formula	space group	system	method	D(E) averaged from about 0.4 eV below to about 0.4 eV above E_F [states/eV per atom]
MoNbSe4	-	neutral V_Se (next to 2 Mo and 1 Nb) in a sheet, simulation box of 36 atoms	r2SCAN	0.450
ZnPd4Ba2As3	No. 115	neutral Zn_As (5-fold site), simulation box of 30 atoms	HSE12s	0.350
Ag4BiSb	F-43m	neutral Ag-on-Sb antisite, 48-atom cell	AM05	0.395
MoV7	No. 166	Fe_Mo, 1-in-4 replacement	MS-PBEl	1.377